* Al-doped 4H-SiC (10^20.7 cm⁻³) grown at 2200 °C with an anion share of 1: HSE06 defect energies in mass action log10 of the free hole concentration p in cm⁻³ 20.36, log10 of the solid solubility limit in atoms/cm³ 20.30, supersaturation expressed as a chemical potential difference 0.460 eV
* CuI:Li,Ag ([Li] = 10^20.7 cm⁻³, [Ag] = 10^19.5 cm⁻³) grown at 150 °C with anion share 1: VASP (PBEsol with hybrid band edges) log10 of the free hole concentration p in cm⁻³ 18.87, acceptor transition level relative to the VBM 0.150 eV, log10 of the compensating charge density in cm⁻³ 15.34, log10 of the solid solubility limit in atoms/cm³ 21.03, supersaturation expressed as a chemical potential difference -0.0281 eV